DFT results

monoclinic NaOH [P21/m] (+0.75% biaxial strain in the (010) plane) was studied in PBEsol (remark: doubtful), where its harmonic mean of the directional hole effective masses equals 1.294 m_0.